{"formula": "extra Al atom in low-density amorphous SiO2", "case": "charge state 0, averaged over cells", "xc": "PBEsol on r2SCAN geometries", "remark": "not checked against measurements; the glass is a bond-switching model; a saddle is unconfirmed", "activation barrier for moving 10 Å from the ground-state site [eV]": 1.62}